DFT results

When ZnO:Sr (P63mc, [Sr] = 2.6×10²¹ cm⁻³, 6.25% of Zn sites) (ordered doping, neutral 3m-symmetry centers, lattice parameters constrained to those of the undoped r2SCAN crystal) is calculated with DFT-r2SCAN (remark: not checked against measurements), the interatomic distance from Sr averaged over its first nearest neighbors (1NN) is 2.272 Å, the shortest Sr nearest-neighbor distance is 2.255 Å, the maximum Sr–ligand bond length is 2.322 Å, the Sr off-centering distance is 0.18 Å and the mean NN distance d<sub>NN</sub> of the replaced atom (undoped host) is 1.973 Å.